{"compound": "polar o-Hf0.5Zr0.5O2 with 3.12% of the cations replaced by Ca and 1.56% of the O sites left vacant as compensation", "system": "no applied stress, one quasirandom Zr16Hf15CaO63 supercell, single-domain homogeneous reversal by way of the T phase (P4_2/nmc)", "method": "r2SCAN+rVV10", "transition-state volume per cation [Å3]": 33.69, "theoretical VBM–CBM gap (at the transition state) [eV]": 4.35}
{"compound": "CH3-capped (101) facet of SiO2 in the α-cristobalite phase with 4.9 Si–CH3 bonds per nm²", "system": "F atom (bonded to Si of the surface) of reacted WF6 (split into CH3F5W (with CH3 from the slab, with no bond to the surface) and F (on Si)), 0.61 nm⁻² coverage", "method": "r2SCAN ΔSCF on r2SCAN+rVV10 geometries", "remark": "its lab check passed, but had no case like this; other products may be lower", "F 1s BE (vs. E_vac of the adsorbate-free surface, one-point calibration to experiment) [eV]": 691.75}
{"compound": "rutile stannic oxide", "space_group": "P42/mnm", "system": "iron incorporated on the tin sublattice (FeSn), charge -1, spin 5/2, about D2h symmetry, nucleus: O with 3 Sn at 2.05 to 2.07 Å, 4.67 Å from the atom with the most spin, mean of 2 alike", "method": "HSE06", "¹⁷O A_iso [MHz]": -1.32, "anisotropic part b of the ¹⁷O hyperfine interaction (A∥ = a_iso + 2b) [MHz]": -0.25, "¹⁷O nuclear quadrupole coupling e²Qq/h [MHz]": 6.49, "quadrupole asymmetry parameter": 0.17, "integrated spin magnetization in the atom's Voronoi volume [electrons]": 0.006, "spin-up minus spin-down s occupation in the atom's PAW sphere [electrons]": 0.001}
{"compound": "polar o-HfO2 with 3.12% of the cations replaced by Sr and 1.56% of the O sites left vacant as compensation", "system": "(001) film, biaxial strain ε = 0%, one quasi-random cation arrangement in a Hf31SrO63 cell", "method": "r2SCAN+rVV10", "average Born effective charge of Sr [e]": 2.65, "average Born effective charge of Hf [e]": 5.17, "average Born effective charge of O [e]": -2.59}
{"compound": "am-Al2O3 with a surface OH concentration of 7.2 per nm²", "system": "surface O atom (bonded to H and Al, and to Al of the adsorbate; 0.2 Å below the adsorbate-free surface's top heavy atom) beside intact adsorbed AlHMe2, 0.90 nm⁻² coverage", "method": "HSE06 ΔSCF on r2SCAN+rVV10 geometries", "remark": "its lab check passed, but had no case like this; one small patch, and a learned potential made the glass; the surface is metastable, as it has a lower form; a bond of the surface opens", "O 1s BE (vs. E_vac of the adsorbate-free surface, one-point calibration to experiment) [eV]": 538.01, "oxygen 1s core-electron binding energy shift (ΔCEBE) from the same level in the substrate [eV]": 2.02}
{"compound": "underdense amorphous InGaZnO4 of density 5.24 g/cm³", "system": "hydroxyl's O at interstitial H (charge +1)", "method": "HSE06 ΔSCF on r2SCAN geometries", "remark": "a learned potential made the glass; without the cell's charged background, about 0.2 eV higher per unit of positive charge; some sites aren't minima in HSE06; some sites include a lasting rearrangement of the glass", "average O 1s binding energy shift of 31 sites with respect to the O average in the defect-free film [eV]": 1.62, "O 1s core-level shift (CLS) from the mean O 1s BE of the defect-free film, minimum across 31 sites [eV]": 0.45, "maximum ΔEB(O 1s) over 31 sites, referenced to the mean for O in the defect-free film [eV]": 2.28, "average O 1s BE shift for the 5 sites with 1 Ga and 1 Zn nearest neighbors (vs. the O mean in the defect-free film) [eV]": 1.60, "O 1s core-level shift (CLS) averaged over the 4 sites with 2 In as bonded neighbours and referenced to the mean O binding energy in the defect-free film [eV]": 1.14, "average O 1s BE shift for the 6 sites with 2 In and 1 Zn nearest neighbors (vs. the O mean in the defect-free film) [eV]": 1.39}
{"compound": "atomic chlorine adsorbed as a layer on Si-terminated NiSi2(111)", "system": "lateral cell area: 1.15 nm²", "method": "r2SCAN+rVV10//rev-vdW-DF2", "remark": "not checked against measurements; the surface itself rearranges", "ΔEf per adsorbate at 8.7 nm^-2 vs. Cl2(g), mean [eV]": -2.06, "ΔEf per adsorbate at 9.5 nm^-2 vs. Cl2(g), mean [eV]": -1.96, "ΔEf per adsorbate at 11.3 nm^-2 vs. Cl2(g), mean [eV]": -1.80}
{"compound": "SrGa2H2", "space_group": "P-3m1", "system": "cell and coordinates from the r²SCAN meta-GGA", "method": "HSE06 + Boltzmann transport with a constant mean free path", "remark": "the same calculation in r2SCAN missed its lab check; its Fermi surface is small, so slight doping could change this greatly; the mean Hall coefficient's sign depends on the scattering that is assumed", "295 K ordinary Hall coeff. (low field, B along a, − for electrons, + for holes) [×10⁻¹⁰ m³/C]": -248, "weak-field ordinary Hall constant at 295 K for a c-axis field (positive if hole-like) [×10⁻¹⁰ m³/C]": 157, "ordinary Hall effect (OHE) coefficient averaged over orientations at 295 K (weak field, negative for electrons) [×10⁻¹⁰ m³/C]": -113}